First-principles data

YB (yttrium boride) [Cmcm, orthorhombic] by r2SCAN+rVV10 -> imaginary part of the interband dielectric function at 3 eV 6.0, imaginary part of the interband dielectric function at 5 eV 5.2
SrEr2Se4 (strontium erbium selenide) [Pnma, orthorhombic] by r2SCAN+rVV10 shifted to the HSE06 gap (remark: 4f levels left out) -> theoretical excess of the optical onset over the energy gap 0.79 eV, absorption threshold for vertical transitions at α = 10 μm⁻¹ 3.58 eV, direct absorption coefficient at 589 nm 0.00 per μm, theoretical maximum power conversion efficiency of a 0.5 μm thick solar cell from direct absorption 5.4 %
C22H16N2O14 [P-1, triclinic] by r2SCAN+rVV10 -> elastic modulus c24 3.2 GPa, elastic modulus c25 0.6 GPa, elastic modulus c26 -7.5 GPa, elastic modulus c34 13.9 GPa, elastic modulus c35 4.8 GPa, elastic modulus c36 -4.3 GPa
NpBr4F [I4/m, tetragonal] by r2SCAN+rVV10 -> effective density of states at the valence band edge at room temperature 1.2e+20 cm^-3, VB1–VB2 splitting in the spin channel of the VBM 0.18 eV, energy separation between the spin-up and spin-down valence-band maxima 0.30 eV
La4BiSb2As [P2/m, monoclinic] by r2SCAN+rVV10 -> imaginary part of the interband dielectric function at 3 eV 11, imaginary part of the interband dielectric function at 5 eV 10
NbCoCuAl [F-43m] by DFT (r2SCAN) -> L* 77, colour parameter a* 4, CIELAB b* 3, chroma (C*_ab) 5
Y2RhSb (yttrium rhodium antimonide) [P21/m, monoclinic] by DFT (r2SCAN) -> 450 nm reflectance 46 %, 550 nm reflectance 46 %, 633 nm reflectance 49 %, 650 nm reflectance 49 %
Y2InAlC (yttrium indium aluminum carbide) [P4/mmm, tetragonal] by DFT (r2SCAN) -> imaginary part of the interband dielectric function at 3 eV 11, imaginary part of the interband dielectric function at 5 eV 6.2
Pt2AuGe4 (platinum gold germanide) [C2/m, monoclinic] by DFT (r2SCAN) -> N_5d(E_F) of Pt in states/(eV·Pt atom) 0.17, N_5d(E_F) of Au in states/(eV·Au atom) 0.12, N_4s(E_F) of Ge in states/(eV·Ge atom) 0.065, N_4p(E_F) of Ge in states/(eV·Ge atom) 0.29
BiScS2 (bismuth scandium sulfide) [C2/c, monoclinic] by r2SCAN+rVV10 -> electric field gradient V_zz at Bi 77.9 ×10²¹ V/m², η_Q(Bi) 0.03, magnitude of C_Q(Bi) 795 MHz, highest Bi NQR frequency 132 MHz, electric field gradient V_zz at Sc -0.73 ×10²¹ V/m², η_Q(Sc) 0.45
hydrogen bromide phase III by r2SCAN+rVV10 -> electron effective mass m_e* along the c direction 0.35 mₑ, electron effective mass along the b axis 0.38 mₑ, conduction-band effective mass along a 0.57 mₑ
C15H12N4O [P-1, triclinic] by r2SCAN+rVV10 -> electron effective mass 13.00 mₑ
Hf2AsSe2 [R-3m, rhombohedral] by r2SCAN+rVV10 -> Hf 5d electron count per atom (filled states) 2.9, As 4s electron count per atom (filled states) 1.5, centre of gravity of the occupied As 4s states with respect to the Fermi energy -12.37 eV, As 4p electron count per atom (filled states) 3.9, centre of gravity of the occupied As 4p states with respect to the Fermi energy -4.44 eV, Se 4p electron count per atom (filled states) 4.4
intermetallic BaMg4In8 [I4/mmm, tetragonal] by DFT (r2SCAN) -> electric field gradient V_zz at Ba 1.80 ×10²¹ V/m², η_Q(Ba) 0.00, magnitude of C_Q(Ba) 10.3 MHz, highest Ba NQR frequency 5.13 MHz, electric field gradient V_zz at Mg -0.28 ×10²¹ V/m², η_Q(Mg) 0.27
Hf4C2Sb [Cmcm, orthorhombic] by DFT (r2SCAN) -> imaginary part of the interband dielectric function at 0.5 eV 33, imaginary part of the interband dielectric function at 0.75 eV 31, imaginary part of the interband dielectric function at 1 eV 34, imaginary part of the interband dielectric function at 1.25 eV 26, imaginary part of the interband dielectric function at 1.5 eV 21, imaginary part of the interband dielectric function at 2 eV 15
intermetallic EuIrIn4 [Pmma, orthorhombic] by DFT (r2SCAN) -> g(E_F) 0.41 per eV per atom